At the r2SCAN+rVV10 level, the P63/mmc Ti2AlC(0001)/Pbcn BiVO4(010) interface shows a shortest film–substrate distance of 1.92 angstrom and a dipole-induced potential shift at the interface of -0.06 eV.

According to r2SCAN+rVV10, the F-43m BeS(110)/I-42d SiO2(110) interface has a shortest film–substrate distance of 1.47 angstrom.